RPBE gives a (100)-oriented Mo$_{4}$GaSe$_{4}$S$_{4}$ surface [F-43m] (slab: large) a ΔE_Cl (RPBE) of -0.04 eV.
RPBE gives the (111) surface of Al3Si [Pm-3m] a ΔE_Cl (RPBE) of -1.096 eV.
RPBE gives the (010) surface of LiMg3Zn [Cmcm] a ΔE_Cl (RPBE) of -1.79 eV.
RPBE gives Sc$_{3}$Cu$_{2}$Ga intermetallic [P4/mmm] (slab: large) a ΔE_Cl (RPBE) of -2.33 eV, a DFT-RPBE OH adsorption energy of -1.97 eV and an E$_{ads}$(Cl) − E$_{ads}$(OH) (RPBE) of -0.36 eV.